First-principles data

## gaseous ZrCl3(dmp), name: trichloro(3-dimethylaminopropyl)zirconium
ωB97X-D3(BJ) results
C-Zr-N angle: 74 degrees
smallest Cl-Zr-Cl angle: 99 degrees
largest Cl-Zr-Cl angle: 119 degrees
smallest Cl-Zr-N angle: 84 degrees
largest Cl-Zr-N angle: 163 degrees